Computed values

Compound	Space group	System	Theory	Result
Mg3TeSe2	No. 71	+2% equibiaxial strain in (010)	RS-DDH	calculated bandgap energy 1.54 eV
ordered In0.75Al0.25P0.5Sb0.5	No. 8	-	rSCAN	calculated bandgap energy 0.36 eV
Sc-Hf-Ir-Co compound ScHfIrCo	No. 216	-2% equibiaxial strain in (110)	MACE-MPA-0 (machine-learned potential)	average volume per atom 16.1 Å³ per atom
WMo2Si2C5	No. 156	-	LDA	average volume per atom 11.5 Å³ per atom